DFT results

[r2SCAN+U] LuBi₃O₆ (space group P1̄, triclinic): theoretical density = 8.63 g/cm³, ΔE vs. competing phases = 75 meV atom⁻¹
[DFT (r2SCAN)] Zr₃₂Au₁₄C₁₆PS (space group P2₁/m, monoclinic): formation energy = -0.83 eV atom⁻¹